Q: What does transition-state theory on optB88-vdW//r²SCAN+rVV10 (no better than guessing on published processes) give for the initial uptake of tricarbonyl(1,3-cyclohexadiene)ruthenium after the inhibitor butanal (100 Pa; a layer with a one-molecule gap in each cell wherever it stays) on bare Ru(0001) versus methylated amorphous SiO2 (SiOCH model) with 2.8 Si-CH3 per nm² and 1.4 OH per nm² (precursor pressure of 10 Pa) (remark: r2SCAN+rVV10 missed its lab check on sticking probabilities; first steps on ideal surfaces, not a film's selectivity; one patch of a glass that a learned potential made; the limits are for a further step that takes 1 s or no time; the slab may have a lower form; this approach missed its lab check on selectivity; uptake on Ru(0001) may be too high)?
A: The lower limit of log10 of the uptake-rate ratio Ru(0001)/SiOCH at 150 °C is 4.8, the lower limit of log10 of the uptake-rate ratio Ru(0001)/SiOCH at 250 °C is 3.7, the lower limit of log10 of the uptake-rate ratio Ru(0001)/SiOCH at 350 °C is 3.2, the upper estimate of log10 of the uptake rate on Ru(0001) relative to SiOCH at 150 °C is 6.3, the upper estimate of log10 of the uptake rate on Ru(0001) relative to SiOCH at 250 °C is 5.6 and the upper estimate of log10 of the uptake rate on Ru(0001) relative to SiOCH at 350 °C is 4.6.